First-principles data

r²SCAN+rVV10 run on HF-adsorbed Si(100) (θ = 5.1 HF/nm², clean starting surface: p(2×2), buckled dimers), 1.18 nm² surface cell (remark: a rebuilt layer, which a real surface needn't reach; from a provisional projection) finished: mean H-Si ICOHP for added H bonded to 1 Si = -6.13 eV, average covalent bond order ICOBI between H and Si for newly added H bonded to 1 Si = 0.94